{"formula": "amorphous In-Ga-Zn oxide (In:Ga:Zn = 3:1:2)", "case": "In atom (bonded to 6 O at 2.09 to 2.26 Å), defect-free, quenched sample 2", "xc": "HSE06 on r²SCAN geometries", "remark": "such values missed their lab check, which had only other elements; a learned potential made the glass; the sign means little, as η is near 1", "quadrupole coupling C_Q of ¹¹⁵In [MHz]": 129}
{"formula": "amorphous InGaZnO4 of low density (5.24 g/cm³)", "case": "In atom (bonded to 5 O and 1 H; to 5 O without the defect; 2.12 Å from the defect) at interstitial H (charge -1; as H on metal; nearest metals In at 1.9 Å, In at 2.1 Å, Ga at 3.1 Å, Zn at 3.3 Å and Zn at 3.5 Å)", "xc": "r2SCAN meta-GGA", "remark": "such values missed their lab check, which had only other elements; a learned potential made the glass; usually not the lowest form at this charge", "quadrupole coupling C_Q of ¹¹⁵In [MHz]": -119, "field-gradient asymmetry η": 0.88}
{"formula": "amorphous In-Ga-Zn oxide (In:Ga:Zn = 4:2:3)", "case": "In atom (bonded to 5 O; 2.88 Å from the defect) at an O vacancy holding one H (charge -1; as H on metal; the missing O was bonded to 1 In, 1 Ga and 1 Zn; nearest metals Ga at 1.4 Å, In at 1.8 Å, Zn at 2.2 Å, In at 3.2 Å and Zn at 3.3 Å)", "xc": "LAK on r²SCAN geometries", "remark": "such values missed their lab check, which had only other elements; a learned potential made the glass; it may ionize in a larger cell; metals trap two of the electrons, and in HSE06 such forms are almost never as stable as charge +1", "quadrupole coupling C_Q of ¹¹⁵In [MHz]": -110}
{"formula": "amorphous phase of In-Ga-Zn-O with 1:1:2 cation stoichiometry", "case": "In atom (bonded to 6 O; 2.62 Å from the defect) at interstitial H (charge -1; as a hydroxyl; nearest metals Zn at 2.5 Å, In at 2.6 Å, Zn at 2.6 Å, Zn at 2.9 Å and Zn at 3.0 Å)", "xc": "HSE06 on r²SCAN geometries", "remark": "such values missed their lab check, which had only other elements; a learned potential made the glass; it may ionize in a larger cell; metals trap two of the electrons, and in HSE06 such forms are almost never as stable as charge +1; includes a lasting rearrangement of the glass", "quadrupole coupling C_Q of ¹¹⁵In [MHz]": -65}
{"formula": "amorphous In-Ga oxide (In:Ga = 1:1)", "case": "In atom (bonded to 5 O at 2.09 to 2.23 Å), defect-free, quenched sample 3", "xc": "LAK on r²SCAN geometries", "remark": "such values missed their lab check, which had only other elements; a learned potential made the glass", "quadrupole coupling C_Q of ¹¹⁵In [MHz]": 204}
{"formula": "amorphous In2O3", "case": "In atom (bonded to 5 O at 2.04 to 2.20 Å), sample 1, generated by quenching, no defect introduced", "xc": "r2SCAN meta-GGA", "remark": "such values missed their lab check, which had only other elements; a learned potential made the glass", "quadrupole coupling C_Q of ¹¹⁵In [MHz]": -229, "field-gradient asymmetry η": 0.66}
{"formula": "amorphous phase of In-Ga-Zn-O with 10:1:1 cation stoichiometry", "case": "In atom (bonded to 5 O at 2.08 to 2.33 Å), sample 1, generated by quenching, no defect introduced", "xc": "HSE06 on r²SCAN geometries", "remark": "such values missed their lab check, which had only other elements; a learned potential made the glass", "quadrupole coupling C_Q of ¹¹⁵In [MHz]": 367}
{"formula": "amorphous phase of In-Ga-Zn-O with 2:1:1 cation stoichiometry", "case": "In atom (bonded to 5 O; 3.77 Å from the defect) at interstitial H (charge -1; as H on metal; nearest metals In at 1.8 Å, Ga at 2.6 Å, Zn at 2.7 Å, Zn at 2.7 Å and In at 2.7 Å)", "xc": "HSE06 on r²SCAN geometries", "remark": "such values missed their lab check, which had only other elements; a learned potential made the glass; usually not the lowest form at this charge; includes a lasting rearrangement of the glass", "quadrupole coupling C_Q of ¹¹⁵In [MHz]": 288}
{"formula": "amorphous indium-zinc oxide (2:1 In:Zn)", "case": "In atom (bonded to 5 O at 2.06 to 2.30 Å), sample 1, generated by quenching, no defect introduced", "xc": "r2SCAN meta-GGA", "remark": "such values missed their lab check, which had only other elements; a learned potential made the glass", "quadrupole coupling C_Q of ¹¹⁵In [MHz]": 165, "field-gradient asymmetry η": 0.67}
{"formula": "amorphous phase of In-Ga-Zn-O with 3:1:1 cation stoichiometry", "case": "In atom (bonded to 6 O at 2.12 to 2.35 Å), sample 1, generated by quenching, no defect introduced", "xc": "r²SCAN with semicore states", "remark": "such values missed their lab check, which had only other elements; a learned potential made the glass", "quadrupole coupling C_Q of ¹¹⁵In [MHz]": -130}